Simulation summary

1. t-phase Hf0.5Zr0.5O2 (space group P42/nmc) with 12.5 cation% Ti, clamped to the polar phase's (111) plane at +2% biaxial strain, in its own lowest orientation, one quasi-random Hf14Zr14Ti4O64 cell: LDA (remark: the same calculation in r2SCAN+rVV10 missed its lab check; the tetragonal cell is distorted, and is tetragonal only on average; linear only in small fields) mean static permittivity (at fixed strain) 37.7, static permittivity normal to the film (at fixed strain, with its fourfold axis at about 55° to the film's normal) 33.2, lowest principal static permittivity (at fixed strain) 19.8, middle principal static permittivity (at fixed strain) 41.8, highest principal static permittivity (at fixed strain) 51.6
2. tetragonal ZrO2:Sr,Nb (P42/nmc, 3.12% Sr and 6.25% Nb relative to all cations), stress-free, one quasi-random Zr29Nb2SrO64 cell: r²SCAN (remark: the same calculation in r2SCAN+rVV10 missed its lab check) mean static permittivity (at fixed strain) 53.4, lowest principal static permittivity (at fixed strain) 19.8, middle principal static permittivity (at fixed strain) 62.8, highest principal static permittivity (at fixed strain) 77.6
3. SrZrO3 (perovskite, 8 f.u.) with Mg-for-Zr substitution (×1) and O vacancy (×1), lowest arrangement found, stress-free, space group P1, pseudocubic axes a ≤ b ≤ c, single domain at 0 K and fixed strain: r2SCAN+rVV10 with PBEsol's Born charges and ε∞ (remark: this method missed its lab check) mean static permittivity 29.1, static permittivity along a 32.4, static permittivity along b 27.6, static permittivity along c 27.2
4. polar orthorhombic (Pca21) Hf0.5Zr0.5O2 with Al on 3.12% of the cation sites and H on 1.56% of the anion sites, stress-free, one quasi-random Zr16Hf15AlO63H cell: r2SCAN+rVV10 mean static permittivity (at fixed strain) 22.8, static permittivity along the long axis a (at fixed strain) 19.7, static permittivity along b (at fixed strain) 24.7, static permittivity along the polar axis c (at fixed strain) 24.0
5. W/N co-substituted anatase TiO2 with 1 W on the Ti sublattice and 2 N on the O sublattice per 16 f.u., lowest arrangement found, stress-free, space group Pm, the ideal anatase cell's axes a ≤ b, single domain at 0 K and fixed strain: r2SCAN+rVV10 with PBEsol's Born charges and ε∞ (remark: this method missed its lab check) mean static permittivity 47.8, static permittivity along a 54.3, static permittivity along b 61.5, static permittivity along c 27.6
6. Y/W co-substituted Hf0.5Zr0.5O2 (monoclinic, P21/c) with cation fractions of 6.25% and 3.12%, respectively, stress-free, one quasi-random Zr15Hf14Y2WO64 cell: PBEsol mean static permittivity (at fixed strain) 20.1, lowest principal static permittivity (at fixed strain) 16.2, middle principal static permittivity (at fixed strain) 20.9, highest principal static permittivity (at fixed strain) 23.1
7. monoclinic (P21/c) Hf0.25Zr0.75O2 with Mg on 6.25% of the cation sites and compensating vacancies on 3.12% of the O sites, stress-free, one quasi-random Zr23Hf7Mg2O62 cell: r2SCAN+rVV10 mean static permittivity (at fixed strain) 18.2, lowest principal static permittivity (at fixed strain) 15.8, middle principal static permittivity (at fixed strain) 19.0, highest principal static permittivity (at fixed strain) 19.9
8. rock-salt MgO with 4 Ga for Mg and 2 Mg vacancies in 16 formula units, lowest arrangement found, stress-free, space group C2/m, pseudocubic axes a ≤ b ≤ c, single domain at 0 K and fixed strain: PBEsol (remark: the same calculation in r2SCAN+rVV10 missed its lab check; r2SCAN+rVV10 misses the rise in permittivity seen in real (Be,Mg)O films) mean static permittivity 15.9, static permittivity along a 11.0, static permittivity along b 11.4, static permittivity along c 25.1
9. monoclinic ZrO2, space group P21/c, doped with terbium (12.5% of cation sites) and containing 3.12% compensating oxygen vacancies, stress-free, one quasi-random Zr28Tb4O62 cell: LDA mean static permittivity (at fixed strain) 19.1, lowest principal static permittivity (at fixed strain) 16.4, middle principal static permittivity (at fixed strain) 19.6, highest principal static permittivity (at fixed strain) 21.4
10. monoclinic Hf0.25Zr0.75O2, space group P21/c, doped with magnesium (3.12% of cation sites) and containing 1.56% compensating oxygen vacancies, stress-free, one quasi-random Zr24Hf7MgO63 cell: r²SCAN mean static permittivity (at fixed strain) 19.2, lowest principal static permittivity (at fixed strain) 16.0, middle principal static permittivity (at fixed strain) 20.1, highest principal static permittivity (at fixed strain) 21.6
11. polar orthorhombic (Pca21) ZrO2 with Y on 3.12% of the cation sites and Cl on 1.56% of the anion sites, stress-free, one quasi-random Zr31YO63Cl cell: HSE06 mean static permittivity (at fixed strain) 25.0, static permittivity along the long axis a (at fixed strain) 21.3, static permittivity along b (at fixed strain) 27.0, static permittivity along the polar axis c (at fixed strain) 26.9
12. (Al,Ti):Hf0.5Zr0.5O2, tetragonal P42/nmc, 6.25% Al plus 3.12% Ti cation-site substitution with compensating vacancies on 1.56% of O sites, stress-free, one quasi-random Zr15Hf14Al2TiO63 cell: r2SCAN+rVV10 (remark: this method missed its lab check; the tetragonal cell is distorted, and is tetragonal only on average) mean static permittivity (at fixed strain) 30.2, lowest principal static permittivity (at fixed strain) 19.9, middle principal static permittivity (at fixed strain) 34.6, highest principal static permittivity (at fixed strain) 36.0
13. Si,Sn-codoped polar orthorhombic HfO2 (Pca2₁) with 6.25% Si and 6.25% Sn on the cation sites, stress-free, one quasi-random Hf28Si2Sn2O64 cell: PBEsol (remark: the polar phase is strongly distorted) mean static permittivity (at fixed strain) 25.3, static permittivity along the long axis a (at fixed strain) 18.3, static permittivity along b (at fixed strain) 28.1, static permittivity along the polar axis c (at fixed strain) 29.6
14. polar orthorhombic (Pca21) ZrO2 with Ba on 6.25% of the cation sites and Nb on 12.5% of the cation sites, stress-free, one quasi-random Zr26Nb4Ba2O64 cell: r2SCAN+rVV10 mean static permittivity (at fixed strain) 28.8, static permittivity along the long axis a (at fixed strain) 25.0, static permittivity along b (at fixed strain) 31.4, static permittivity along the polar axis c (at fixed strain) 29.9
15. monoclinic Hf0.5Zr0.5O2, space group P21/c, doped with lithium (6.25% of cation sites) and containing 4.69% compensating oxygen vacancies, stress-free, one quasi-random Hf15Zr15Li2O61 cell: r²SCAN mean static permittivity (at fixed strain) 18.0, lowest principal static permittivity (at fixed strain) 15.6, middle principal static permittivity (at fixed strain) 18.8, highest principal static permittivity (at fixed strain) 19.5
16. m-Hf0.5Zr0.5O2 (space group P21/c) with substitutional Al at 6.25% of cation sites and Cl at 3.12% of anion sites, stress-free, one quasi-random Hf15Zr15Al2O62Cl2 cell: PBEsol mean static permittivity (at fixed strain) 19.4, lowest principal static permittivity (at fixed strain) 16.4, middle principal static permittivity (at fixed strain) 20.1, highest principal static permittivity (at fixed strain) 21.6
17. polar orthorhombic (Pca21) HfO2 with Ba on 6.25% of the cation sites and compensating vacancies on 3.12% of the O sites, (001) film at -2% biaxial strain, one quasi-random Hf30Ba2O62 cell: r2SCAN+rVV10 (remark: not checked against measurements) mean static permittivity (at fixed strain) 20.2, static permittivity normal to the film (at fixed strain) 22.7, mean optical permittivity 4.71, static permittivity along the long axis a (at fixed strain) 18.1, static permittivity along b (at fixed strain) 19.6, static permittivity along the polar axis c (at fixed strain) 22.7
18. tetragonal (P42/nmc) Hf0.5Zr0.5O2 with uncompensated O vacancies on 3.12% of the O sites, clamped to the polar phase's (001) plane at -2% biaxial strain, in its own lowest orientation, one quasi-random Hf16Zr16O62 cell: PBEsol (remark: the same calculation in r2SCAN+rVV10 missed its lab check) mean static permittivity (at fixed strain) 62.3, static permittivity normal to the film (at fixed strain, with its fourfold axis along the film's normal) 19.1, lowest principal static permittivity (at fixed strain) 19.1, middle principal static permittivity (at fixed strain) 72.8, highest principal static permittivity (at fixed strain) 94.9
19. perovskite LaLuO3, (111) film at +2% biaxial strain, space group P21/c, pseudocubic axes a ≤ b ≤ c, single domain at 0 K and fixed strain: r2SCAN+rVV10 with PBEsol's Born charges and ε∞ (remark: not checked against measurements) mean static permittivity 30.5, static permittivity normal to the film 30.9, static permittivity along a 28.4, static permittivity along b 28.4, static permittivity along c 34.7
20. tetragonal HfO2:Al,V (P42/nmc, 9.38% Al and 9.38% V relative to all cations), stress-free, one quasi-random Hf26Al3V3O64 cell: HSE06 (remark: the same calculation in r2SCAN+rVV10 missed its lab check; the tetragonal cell is distorted, and is tetragonal only on average) mean static permittivity (at fixed strain) 25.4, lowest principal static permittivity (at fixed strain) 17.3, middle principal static permittivity (at fixed strain) 24.7, highest principal static permittivity (at fixed strain) 34.0
21. P21/c Hf0.5Zr0.5O2 with 6.25% of the cations replaced by Sn, clamped to the polar phase's (111) plane at +2% biaxial strain, in its own lowest orientation, one quasi-random Hf15Zr15Sn2O64 cell: r2SCAN+rVV10 (remark: not checked against measurements) mean static permittivity (at fixed strain) 19.5, static permittivity normal to the film (at fixed strain, with its long axis at about 55° to the film's normal, its twofold axis at about 55° to the film's normal and the normal within its obtuse angle) 20.1, mean optical permittivity 4.86, lowest principal static permittivity (at fixed strain) 16.7, middle principal static permittivity (at fixed strain) 20.3, highest principal static permittivity (at fixed strain) 21.5
22. tetragonal Hf0.5Zr0.5O2:Ga,P (P42/nmc, 9.38% Ga and 9.38% P relative to all cations), stress-free, one quasi-random Hf13Zr13Ga3P3O64 cell: r²SCAN (remark: the same calculation in r2SCAN+rVV10 missed its lab check; the tetragonal cell is distorted, and is tetragonal only on average) mean static permittivity (at fixed strain) 28.6, lowest principal static permittivity (at fixed strain) 23.2, middle principal static permittivity (at fixed strain) 25.8, highest principal static permittivity (at fixed strain) 36.9
23. In-doped BaZrO3 perovskite with 1 In on Zr sites and 1 interstitial hydrogen per 8 f.u., lowest arrangement found, stress-free, space group Pm, pseudocubic axes a ≤ b ≤ c, single domain at 0 K and fixed strain: LDA (remark: the same calculation in r2SCAN+rVV10 missed its lab check) mean static permittivity 40.9, static permittivity along a 38.8, static permittivity along b 47.0, static permittivity along c 36.7
24. m-HfO2 (P21/c) with 1.56% N and 1.56% H on the anion sublattice, stress-free, Hf32O62NH cell: LDA mean static permittivity (at fixed strain) 17.4, lowest principal static permittivity (at fixed strain) 14.4, middle principal static permittivity (at fixed strain) 18.1, highest principal static permittivity (at fixed strain) 19.6